First-principles data

crystal; symmetry; functional; energy of formation [eV/atom]
Sr2BiTaO6; Cmc21, #36; r²SCAN; -2.74
RbZnF3; P63/mmc, #194; r²SCAN; -2.75